Computed values

Formula	Space group	System	Functional	Remark	Result
Mg3Ta2N5	C2/m	-	r²SCAN	-	V/N 10.2 Å³ per atom
(110)-oriented cubic boron nitride surface	-	-	r²SCAN	-	surface energy 2.98 J m⁻²
FePtSb2Te2	P21	-	r²SCAN	-	calculated density 9.54 g/cm^3; cohesive energy per atom 3.57 eV per atom
Co3Te4I2	P-3m1	-	r2SCAN+D4	-	V/N 24.4 Å³ per atom
HfGeBr4Cl2	P1	-	r2SCAN with the gap of HSE06, with independent particles	-	optical constant k of the film at 193 nm 1.04; index of refraction of the film at 193 nm 2.06
rhombohedral BiAg3O3	R3c, No. 161	-	HSE	-	calculated energy gap 2.73 eV
monoclinic Na7CN2	C2/m, No. 12	-	r²SCAN	-	V/N 24.6 Å³ per atom
rhombohedral CeCaAs2	R-3m, No. 166	-	r²SCAN	-	calculated density 5.15 g/cm^3; energy relative to the most stable decomposition products 5 meV atom⁻¹; cohesive energy per atom 4.47 eV per atom
CsRbMgCd2Te4	Pbam	(001) surface	r2SCAN+rVV10	may be polar	surface energy 0.71 J m⁻²
TlCu3In6SiTe13	P1	(011) surface	r2SCAN+rVV10	-	surface energy 0.42 J m⁻²
perovskite lanthanum scandate	-	-	a fit to the RPA's screening (on r2SCAN's bands)	-	range-separation parameter μ 1.44 Å⁻¹
rhombohedral In6TeO12	R-3, No. 148	temperature: 900, bands: hse06, carriers: electrons, doping: 19	phonons at Γ and the response to a field (r2SCAN)	-	εs (AMSET input) 14.7; effective polar-optical-phonon (POP) energy 56 meV